First-principles data

r²SCAN run on wurtzite GaN (space group P63mc), Fe on the Ga site complexed with Zn on the Ga site, ground-state structure at each charge state q (remark: its two charges lie on unlike sites or axes; not checked against measurements) finished: acceptor ionization energy (0/-) = 0.65 eV, linear pressure coefficient of ε(0/-1) − E_VBM = 8 meV/GPa, pressure dependence of the (0/-1) level depth below EC, d(EC − ET)/dP = 27 meV/GPa
r²SCAN run on amorphous SnO2 with one added Co atom, charge state +2, averaged over cells (remark: a learned potential made the glass) finished: Bader charge of Co in the initial-state minimum before the hop = 1.39 e, total spin magnetic moment at the initial NEB endpoint = 3 μB, nearest-neighbor distance of Co in the initial state of migration = 1.93 angstrom, E_strain of the glass (initial state of migration) = 2.18 eV
PBEsol ΔSCF on r²SCAN+rVV10 geometries run on pristine (0001) facet of β-phase Si3N4, C atom (bonded to H, N and 2 C; one of 2 alike) of intact adsorbed SiH3(NiPr2), coverage 0.67 × 10¹⁴ cm⁻² (remark: not checked against measurements; the surface is metastable, as it has a lower form; at best metastable, as a reacted form is lower) finished: core-level C 1s binding-energy shift (relative to C bonded to H, N and 2 C in gaseous SiH3(NiPr2)) = 0.81 eV
harmonic transition-state theory on optB88-vdW//rev-vdW-DF2 run on the reaction Ti(N(CH3)2)2Cl2* → Ti(N(CH3)2)2Cl* + Cl* on Al-terminated γ-TiAl(110) precovered with 6.6 H per nm², 1.37 nm² cell (remark: the same calculation in rev-vdW-DF2 missed its lab check on clean surfaces' barriers; counts from the reactant's rearranged layer; may be too fast, as any rise to the separated fragments isn't counted) finished: base-10 logarithm of the reaction probability per incident gas molecule at 300 °C, if not blocked by the layer = 0.0
transition-state theory with Eckart tunneling on PBE0-D3(BJ)//ωB97X-D3(BJ) run on the gas-phase protolysis Si(CH3)3(N(CH3)2) + CH3SH → Si(CH3)2(N(CH3)2)(SCH3) + CH4 (remark: the same calculation in ωB97M-V missed its lab check on rates) finished: common logarithm of the high-pressure limiting rate coefficient in cm³ molecule⁻¹ s⁻¹ at 100 °C = -41.6, common logarithm of the high-pressure limiting rate coefficient in cm³ molecule⁻¹ s⁻¹ at 200 °C = -36.1, common logarithm of the high-pressure limiting rate coefficient in cm³ molecule⁻¹ s⁻¹ at 300 °C = -32.5, common logarithm of the high-pressure limiting rate coefficient in cm³ molecule⁻¹ s⁻¹ at 400 °C = -29.9
HSE06 run on reduced-density amorphous InGaZnO4 (ρ = 5.24 g cm⁻³), interstitial H (charge 0; as H on metal; nearest metals In at 2.3 Å, Ga at 3.1 Å, In at 3.1 Å, Zn at 3.2 Å and In at 3.2 Å) (remark: not checked against measurements; a learned potential made the glass) finished: ½[ε(q+1/q) − ε(q/q−1)], positive if this form is never stable, counting only the hydride at -1 = 2.18 eV
r²SCAN with half a core hole run on amorphous Ga-Zn-O with Ga:Zn = 1:5, O atom (of a hydroxyl; neighbours Zn at 1.97 Å (which has 4 O), Zn at 1.98 Å (4 O), Zn at 2.46 Å (5 O); H at 0.971 Å; 0.97 Å from the defect) at interstitial H (charge +1; as a hydroxyl; nearest metals Zn at 2.3 Å, Zn at 2.3 Å, Zn at 2.5 Å, Zn at 2.6 Å and Zn at 2.6 Å), spectral broadening 1 eV, measured ZnO peak used as the energy calibration standard (remark: not checked against measurements; a learned potential made the glass) finished: σ_peak of the O K-edge absorption (single peak) = 1.43 Mb
r²SCAN+rVV10 run on α-cristobalite SiO2(101) slab with 4.9 single Si–OH groups per square nanometer of surface, reaction O-BCl2* + H2O2 → O-BCl(OOH)* + HCl (co-reactant's ligand exchange; following O-H* + BCl3 → O-BCl2* + HCl; the grafted B is bonded to one O of the surface), lateral cell size 1.63 nm² finished: ZPE correction to the activation energy relative to the adsorbed state = -0.10 eV, ZPE contribution to the barrier height measured from the separated reactants = 0.00 eV, vibrational zero-point contribution to the adsorption energy ΔE_ads in the pre-reaction complex = 0.10 eV, ΔZPE (separated reactants → separated products) = -0.04 eV
DD-r²SCAN run on zinc-blende GaAs (space group F-43m), interstitial Ta, net spin 3 μB at charge +2 and 2 μB at charge +1 (remark: such values missed their lab check) finished: emission bandwidth at 0 K for electron capture by a center of charge +2 = 0.12 eV, emission linewidth at 0 K for hole capture by the +1 charge state = 0.13 eV
PBEsol ΔSCF on r²SCAN+rVV10 geometries run on bare monoclinic ZrO2(-111), Al atom (bonded to O and 2 C, and to O of the surface) of intact adsorbed AlMe2(OiPr), coverage 0.75 per nm² (remark: not checked against measurements) finished: Al 2p3/2 CLS (ref. Al bonded to O and 2 C in gas-phase DMAI) = -1.18 eV
rev-vdW-DF2 run on bare Cu(100) surface, ordered monolayer of the thiol C11H25NS (R-SH → RS* + ½ H2, R = 11-aminoundecyl) (remark: not checked against measurements; without the metal adatoms that real thiolates bind; a small difference, which magnifies errors) finished: reaction energy ΔEr per molecule inserted into the monolayer (from 3.94 to 4.51 molecules/nm², negative if downhill) = -2.3 eV, reaction energy ΔEr per molecule inserted into the monolayer (from 4.51 to 5.26 molecules/nm², negative if downhill) = -2.4 eV
rev-vdW-DF2 run on clean (100) facet of ZrN, ordered monolayer of the carboxylic acid C5H10O2 (R-COOH → RCOO* + ½ H2, R = butyl), coverage 3.18 molecules nm⁻², 1 per surface cell (remark: this kind of calculation missed its lab check; such tilts were far too large) finished: chain tilt angle from the surface normal = 93 degrees